Computed values

Task: estimate the HSE06 result for the (100) face of tetragonal Ti₂NbZn [I4/mmm, #139] (7.9 Å slab).
Answer: calculated band-gap energy 0.00 eV

Q: What does r²SCAN give for a neutral F monovacancy (V(F)) in cubic FeNbF₆ [Fm3̄m, #225] (cell size N_atoms = 32)?
A: The avg. 1NN radial relaxation around the defect (+ outward, − inward) is -0.632 Å and the maximum atomic displacement in the host lattice is 0.765 Å.

Q: What does r²SCAN give for the (100) face of tetragonal In₄SbTe₃ [I4/mmm, #139] (12.3 Å slab)?
A: The average nearest-neighbour interatomic distance is 3.018 Å, the extent of the slab's atomic coordinates along the surface normal is 9.972 Å and the separation of the closest pair of atoms is 2.934 Å.

Q: What does SevenNet-0 (machine-learned potential) give for monoclinic LuScNb₂O₈ [P2, #3]?
A: The Debye temperature derived from elastic moduli is 419.1 K.

Task: estimate the SOGGA result for orthorhombic Sc₃CAs [Cmcm, #63].
Answer: calculated band-gap energy 0.00 eV

Task: estimate the LDA result for Zn substituting for Mg in CaMgP [I4/mmm] (1 in 10).
Answer: ΔE_sub 0.25 eV

Task: estimate the r²SCAN result for Y3Zn9Al2 [C2/m].
Answer: electronic DOS in a window of about ±0.4 eV centered on the Fermi energy 0.419 states/eV per atom

Task: estimate the LDA result for a Ni-on-Rh substitution (Ni(Rh)) in rhombohedral YRhAl₄Ge₂ [R3̄m, #166] (substitution level 1/4) (remark: doubtful).
Answer: ΔE_sub 0.69 eV

Q: What does PBEsol give for Mg3AgIn12 [P4/mmm]?
A: The electronic DOS in a window of about ±0.4 eV centered on the Fermi energy is 0.389 states/eV per atom.

Q: What does r²SCAN give for Lu substituting for Au in A15 V3Au [Pm-3n] (1 in 8)?
A: The a-axis lattice constant is 4.864 Å, the average distance from the dopant site to its 12 nearest neighbors is 2.778 Å and the relative change in mean atomic volume is 1.449 %.

Task: estimate the r²SCAN+SOC result for Mo substituting for Nb in a sheet of PdNb2Te6 (1 in 6).
Answer: electronic DOS in a window of about ±0.4 eV centered on the Fermi energy 0.298 states/eV per atom

Task: estimate the r²SCAN+rVV10 result for C substituting for S in 1T-NbS2 [P-3m1] (2.78% C) (remark: doubtful: the cells may differ in a second way, such as a distortion that only some of them made, so their differences needn't come from the stated change).
Answer: a-axis lattice constant 3.384 Å, lattice parameter c 5.882 Å and relative change in mean atomic volume -0.089 %

Q: What does AM05 give for a neutral Nb monovacancy (V(Nb)) in tetragonal ScNbPd₆ [P4/mmm, #123] (cell size N_atoms = 32)?
A: The electronic DOS in a window of about ±0.4 eV centered on the Fermi energy is 0.557 states/eV per atom.

Q: What does SOGGA give for the (112̄0) face of trigonal Zr₄Sb₂AsP [P3̄m1, #164] (7.7 Å slab)?
A: The electronic DOS in a window of about ±0.2 eV centered on the Fermi energy is 0.611 states/eV per atom.

Task: estimate the PBEsol result for a C-on-B substitution (C(B)) in hexagonal V₅BGe₃ [P6₃/mcm, #193] (substitution level 1/4).
Answer: electronic DOS in a window of about ±0.4 eV centered on the Fermi energy 0.774 states/eV per atom

Task: estimate the HSE06 result for the (110) face of tetragonal TaPd₅Al₄ [P4/mmm, #123] (4.2 Å slab) (remark: doubtful).
Answer: electronic DOS in a window of about ±0.2 eV centered on the Fermi energy 0.307 states/eV per atom